DFT results

When the etch step *AsH2 + *AsH → *As + AsH3(g) (AsH3 forming from AsH2 and a neighbouring AsH; once the site has reacted with 3 HBr) on unpassivated In₀.₅Ga₀.₅As(110) surface (simulation cell of 1.46 nm²) is calculated with RPBE//r2SCAN+rVV10 (remark: not checked against measurements; the alloy is an ordered stand-in; the initial surface may have a lower form; the product's form varies between like surfaces), the reaction energy E_rxn with the separated products as the final state is 0.56 eV and the E(adsorbed products) − E(reactants), before desorption is 0.82 eV.
When the reaction Si-CH3 + H2S → Si-SH + CH4 of one molecule with one Si-CH3 bond in Si₂₇C₁₈O₄₅H₅₄ model of porous organosilicate glass (SiCOH) with two methyls for every three silicon atoms (scission of one 1.84 Å bond chosen for its low-lying transition state, with 3 O and 1 C around the attacked silicon and 3 H and 1 Si around the leaving carbon, whose other bonds lie 111°, 111° and 112° from it) is calculated with PBE0-D3(BJ) on r2SCAN+rVV10 geometries (remark: the same calculation in r2SCAN+rVV10 missed its lab check on reaction energies; the glass is a bond-switching model), the energy change on reaction (starting from the free gas and the empty glass, by-product lost to the gas phase, negative if energetically favoured) is -0.67 eV.
When RuCl₂(CO)₃* + Al* → RuCl(CO)₃* + AlCl* on the Al/Ru-terminated RuAl(110) surface is calculated with r2SCAN+rVV10//rev-vdW-DF2 (remark: this method puts whole depositions too far uphill; the slab's lower magnetic state isn't used), the reaction energy with each species adsorbed separately is -1.22 eV.
We ran rev-vdW-DF2//r2SCAN+rVV10 on the etch step (*Ge)(*GeCl)(*Si)SiCl + H(g) → Si-H-Ge, with the radical bridging the two atoms whose bond has parted (H• breaking the Si-Ge back bond, from the Si side) on Si0.5Ge0.5(100)-(2×1), with one Cl on each dimer atom (1.22 nm² cell) (remark: not checked against measurements; a structure isn't fully relaxed; its electronic state is in doubt; one random arrangement of the alloy) and found that its reaction energy with the separated reactants as the zero of energy is -0.87 eV.